formula  space group  theory  DOS at E_F [per eV per atom]
Ca3ZnAl3Ge2  P-62m, hexagonal  DFT-r2SCAN  0.30
ScCo2SiB  I4mm, tetragonal  DFT-r2SCAN  0.36
Fe3Al3Si2  P-1  DFT-r2SCAN  0.33
Na2PuZr2Se6  C2/m, monoclinic  r²SCAN+rVV10  0.36